Simulation summary

| crystal | space group | case | functional | remark | result | measured |
|---|---|---|---|---|---|---|
| YAlO3 (yttrium aluminum oxide) | R32, rhombohedral | - | DFT (LDA) | - | lowest optical phonon at the zone centre (negative if imaginary) 120.6 cm⁻¹ | - |
| Sb2STe2 | R3m, rhombohedral | +0.5% isotropic strain within the (0001) plane | DFT (LDA) | - | volume 28.2 Å³ per atom | - |
| NdFeNi4 intermetallic | P-6m2, hexagonal | - | DFT-PBEsol | - | density 8.941 g/cm³; mean distance to the nearest neighbour 2.476 Å; lattice constant a 4.890 Å; lattice constant c 3.899 Å; mean distance from the Nd site to its 18 nearest neighbours 3.026 Å | - |
| CdAl2SnSb4 (cadmium aluminum tin antimonide) | Cm, monoclinic | - | DFT-PBEsol | - | lattice constant a 14.85 Å; lattice constant b 4.474 Å; lattice constant c 7.744 Å; density 5.059 g/cm³; mean distance to the nearest neighbour 2.698 Å; β of the conventional cell 99.87 ° | - |
| Ni2PAs | P-6m2, hexagonal | (0001) plane strained biaxially by +3%, remaining dimensions unchanged | PET-OMAD-S (machine-learned potential) | without LO-TO splitting | highest zone-center phonon frequency 308 cm⁻¹ | - |
| Nb2O5 (niobium oxide) | Pbam, orthorhombic | under uniaxial strain of +1% in the [010] direction | DFT (LDA) | - | mean electron effective mass 1.01 electron masses | unstrained Nb2O5 (phase not stated): electron mass = 3 m_e (density-of-states) |
| ZrPt3Se5Te3 | P3m1, trigonal | - | rev-vdW-DF2 | - | formation energy -0.60 eV per atom | - |
| CuAu-ordered Ga2SbAs | P-4m2 | +2.25% biaxial strain in the (100) plane, other dimensions held | PET-OMAD-S+D3(BJ) (machine-learned potential) | - | lowest optical phonon at the zone centre (negative if imaginary) 68.26 cm⁻¹ | - |
| In2Ga5N7 (indium gallium nitride) | I-4m2, tetragonal | -1.6% isotropic strain within the (001) plane | DFT-PBEsol | - | computed smallest direct gap 0.739 eV | - |
| tetragonal spinel LiZnNbO4 | - | under uniaxial strain of -0.8% in the [001] direction | DFT-PBEsol | - | hole mass (harmonic mean over directions) 2.381 m_e; energy relative to the unstrained cell 0.214 meV/atom; uniaxial stress, positive in tension -0.666 GPa | - |
| CoMnNi intermetallic | P3m1, trigonal | - | SevenNet-0 (machine-learned potential) | - | elastic constant C44 67.52 GPa; Poisson's ratio (Hill average) 0.338; longitudinal speed of sound in a polycrystal 6.022 km/s; transverse speed of sound in a polycrystal 2.979 km/s; elastic Debye temperature 449.9 K | - |
| InGaN2 (indium gallium nitride) | P3m1, trigonal | -1% isotropic strain within the (0001) plane | GFN1-xTB (tight binding) | - | lowest optical phonon at the zone centre (negative if imaginary) 78.87 cm⁻¹ | - |
| hexagonal GeSb2Te4 | - | fixed SnSb2Te4 cell | rev-vdW-DF2 | - | mean distance to the nearest neighbour 3.038 Å; mean distance from the Ge site to its 6 nearest neighbours 3.034 Å | - |
| ZnAl2P2I2 | Fmm2 | C2 order with 100% unlike pairs | DFT-r2SCAN | - | computed band gap 1.56 eV | - |
| HfSi5N8 | F-43m, cubic | - | HSE06@PBE | - | computed band gap 4.54 eV | - |
| Ba3ZrTi2O9 (barium zirconium titanium oxide) | P4mm, tetragonal | under uniaxial strain of -0.5% in the [001] direction | rigid-ion Morse (force field) | - | volume 13.5 Å³ per atom | - |
| LiNiO2 | Fd-3m | - | DFT-PBEsol | doubtful: it includes the strain energy of another functional's geometry | energy relative to the R-3m order 0.210 meV/atom | - |
| LiZnPS4 | I-4, tetragonal | -1.5% isotropic strain within the (001) plane | DFT-PBEsol | - | static dielectric constant 7.7 | - |
| SnC2O6 | C222, orthorhombic | - | PBE+D3 | - | mean electron effective mass 0.62 electron masses | - |
| Pd3Pt5 intermetallic | I4/mmm, tetragonal | - | EAM (force field) | - | shear modulus (Hill average) 64.81 GPa; Young's modulus (Hill average) 180.4 GPa; elastic constant C11 375.9 GPa; elastic constant C12 210.1 GPa; elastic constant C13 249.5 GPa; elastic constant C33 335.7 GPa | - |
| wurtzite AlP | P63mc | - | r2SCAN+D3(BJ) | - | mean electron effective mass 0.32 electron masses | - |
| Fe3Ir6GeSi2 | P-3m1, trigonal | - | MACE-MPA-0 (machine-learned potential) | without LO-TO splitting | highest zone-center phonon frequency 318 cm⁻¹ | - |
| TiO2 (titanium oxide) | Pca21, orthorhombic | fixed HfO2 cell | DFT-r2SCAN | - | mean distance to the nearest neighbour 1.938 Å; mean distance from the Ti site to its 7 nearest neighbours 2.154 Å | - |
| TiGe2 (titanium germanide) | I4/mmm, tetragonal | - | SCAN | doubtful: it includes the strain energy of another functional's geometry | formation energy -0.31 eV per atom | - |
| hexagonal Mg2Ni | P6222, hexagonal | -1.2% isotropic strain within the (10-10) plane | DFT (LDA) | - | density of states within about 0.4 eV of the Fermi level 0.474 states/eV per atom | - |
| fluorite-type PtAl2 | Fm-3m, cubic | - | DFT-r2SCAN | - | lowest optical phonon at the zone centre (negative if imaginary) 236.3 cm⁻¹ | - |
| Cs2Se (cesium selenide) | P63/mmc, hexagonal | - | DFT-PBEsol | - | elastic constant C33 22.64 GPa; elastic constant C44 9.39 GPa | - |
| KSrCO3F | P-6m2, hexagonal | under uniaxial strain of +4.5% in the [0001] direction | DFT-PBEsol | doubtful | hole mass (harmonic mean over directions) 1.747 m_e | - |
| Sr2HfCrO6 | C2/m | - | PBE+U | - | net magnetic moment 0.20 μB per atom | - |
| simple cubic Sb | - | at 8 GPa | DFT-r2SCAN | - | computed band gap 0.00 eV | Sb (amorphous) at ambient pressure: band gap = 0.1 eV |
| MoWRu4Co2 intermetallic | P-6m2, hexagonal | +1% isotropic strain within the (0001) plane | PET-OMat-S (machine-learned potential) | - | energy relative to the unstrained cell 3.543 meV/atom; mean in-plane stress, positive in tension 4.091 GPa | - |
| CuPt-ordered Ga2PAs | - | under uniaxial strain of +1% in the [11-20] direction | MACE-MPA-0+D3(BJ) (machine-learned potential) | - | energy relative to the unstrained cell 0.716 meV/atom; uniaxial stress, positive in tension 1.062 GPa | - |